With PBEsol+D3(BJ), we obtain for α-Mg₂C₃ an E_f of 0.19 eV atom⁻¹. In experiments on it, the formation enthalpy is 79.5 kJ/mol (298 K).